First-principles data

With DFT-HSE06, we obtain for S_{N} (site 2 of 2) in Al8C3N4 (space group #166) (substituted fraction x = 1/12) (remark: doubtful: it includes the strain energy of another functional's geometry) a substitution energy of 2.31 eV.
With PBE0, we obtain for Pb6S3Se2Te (space group #164) a calculated widest gap near the Fermi level of 1.420 eV and a calculated gap between filled and empty levels of 1.420 eV.
With DFT-PBEsol, we obtain for a (110) slab of Pd2Sc3 (space group #123) (9.2 Å thick) a work function of 3.46 eV.
Calculations on a thin (10-10)-oriented layer of Sn4AuCo (approximately 8 Å thick, {211} in cubic notation, with indium replacing the outermost tin) with DFT-r2SCAN (remark: doubtful: a label or description may not fit the structure that was computed) yield a density of states within about 0.2 eV of the Fermi level of 0.573 states/eV per atom.
With rev-vdW-DF2, we obtain for AgTiHfHg (space group #35) a density of states within about 0.4 eV of the Fermi level of 0.586 states/eV per atom.
Calculations on Pd8Mg (space group #139) with PET-OMat-S (machine-learned potential) (remark: without LO-TO splitting) yield a top optical phonon of 256 cm-1.
With DFT-PBEsol, we obtain for a (11-20) slab of NiSrSi2 (space group #160) (3.9 Å thick) a density of states within about 0.2 eV of the Fermi level of 0.682 states/eV per atom.
With DFT (LDA), we obtain for As_{O} (4-fold site) in TaLaBa2O6 (space group #12) (substituted fraction x = 1/24) a net spin moment of the cell of 1 μB and a largest spin moment on one atom of 0.307 μB.
Calculations on the (10-10) surface of MoCo5 (space group P-62m) (11.3 Å film) with DFT-r2SCAN (remark: doubtful) yield a surface energy of 2.63 J/m2.
Calculations on Al2SSe2 (space group #44) with DFT-PBEsol yield a calculated smallest direct gap of 2.084 eV.
With DFT-PBEsol, we obtain for a neutral C vacancy (site 2 of 2) in Zr8C4N3O (space group R-3m) (32-atom cell, from the pure elements) a defect formation energy of 1.71 eV.
Calculations on SiTe (space group #36) with HSE06+D3 yield a calculated smallest direct gap of 1.112 eV.
With DFT-r2SCAN, we obtain for Ra2ScSbO6 (space group Fm-3m) a mean electron mass of 0.59 m_e.
With optB88-vdW, we obtain for Mg_{Sr} (4-fold site) in HfSrO3 (space group #63) (substituted fraction x = 1/8) (remark: doubtful: it includes the strain energy of another functional's geometry) a substitution energy of 2.40 eV.
Calculations on CuAuSi2 (space group #10) with DFT-r2SCAN yield a density of states within about 0.4 eV of the Fermi level of 0.147 states/eV per atom.
With GAM, we obtain for LuKO2 (space group #166) a calculated smallest direct gap of 4.045 eV.
Calculations on Ga5PAs3Sb (space group #44) with r2SCAN+D3(BJ) yield a calculated smallest direct gap of 0.711 eV.
With DFT-PBEsol, we obtain for a vanadium atom occupying a Nb lattice site in RuMoNbC (space group #187) (substituted fraction x = 1/8) a substitution energy of -0.18 eV.
With N12, we obtain for the (11-20) surface of Si3C (space group P-6m2) (8.5 Å film) (remark: doubtful: it includes the strain energy of another functional's geometry) a surface energy of 0.38 J/m2.
Calculations on B_{N} (site 3 of 3) in Ti6CN5 (space group #164) (substituted fraction x = 1/20) with HISS yield a density of states within about 0.4 eV of the Fermi level of 0.285 states/eV per atom.
Calculations on a (100) slab of In4CuAg2 (space group #12) (11.9 Å thick) with r2SCAN+SOC (remark: doubtful: it includes the strain energy of another functional's geometry) yield a surface energy of 0.79 J/m2.
With DD-RSH-CAM, we obtain for H_{i} (q = 0) in RbO4Br (space group #62) (supercell of 48 atoms) a calculated widest gap near the Fermi level of 6.790 eV, a calculated gap between filled and empty levels of 6.790 eV, a net spin moment of the cell of 1 μB and a largest spin moment on one atom of 0.726 μB.
Calculations on β-ZnCePO with DFT-r2SCAN yield a density of states within about 0.4 eV of the Fermi level of 0.434 states/eV per atom, a spin polarisation near the Fermi level of 88.00 % and a largest spin moment on one atom of 0.929 μB.
Calculations on a (0001) slab of AlFe2 (space group #164) (5.1 Å thick) with PBEsol+SOC yield a net moment of 1.54 μB/atom.